PbVO<sub>3</sub> (lead vanadium oxide) (#11), ferromagnetic configuration by HSE06 (remark: doubtful: it includes the strain energy of another functional's geometry) -> formation energy -2.11 eV per atom